{"compound": "LiBaThZnSi2", "space_group": "P3m1", "method": "r²SCAN", "remark": "the magnetic order is undecided", "magnetic moment [μB/atom]": 0.10}
{"compound": "Ta2Sc6C7", "space_group": "P4332", "method": "r²SCAN", "magnetic moment [μB/atom]": 0.00}
{"compound": "Ta2Ti2Sc9C11", "space_group": "P-1", "method": "r²SCAN", "remark": "the magnetic order is undecided", "magnetic moment [μB/atom]": 0.04}
{"compound": "Pt7IrSi2", "space_group": "Pmm2", "method": "r²SCAN", "magnetic moment [μB/atom]": 0.00}
{"compound": "ordered CdTe0.75Se0.25", "space_group": "P-43m", "method": "r2SCAN+rVV10", "magnetic moment [μB/atom]": 0.00}
{"compound": "(As4S5)(S8)3", "space_group": "P1", "method": "r2SCAN+rVV10", "magnetic moment [μB/atom]": 0.00}
{"compound": "La4Ge4O5N6", "space_group": "P213", "method": "PBEsol", "magnetic moment [μB/atom]": 0.00}
{"compound": "VNb3O10", "space_group": "Imm2", "method": "r²SCAN", "magnetic moment [μB/atom]": 0.00}